Dilute-limit Ru incorporation in β-tantalum heminitride was studied in r2SCAN, where its heat of solution of Ru on Ta's site equals 1.86 eV, its heat of solution of Ru on Ta's site at saturation equals 2.33 eV, its change of volume by one atom of Ru on Ta's site equals -2.2 Å³ and its binding energy of Ru on Ta's site with a vacancy equals 1.20 eV.